Within DFT (PBEsol), Nb on the W site (Nb_W) (site 2 of 2) in trigonal ordered W0.5Mo0.5N (space group P3m1, No. 156) (1 out of 8) is found to have a density of states within about 0.4 eV of the Fermi level of 0.408 states/eV per atom.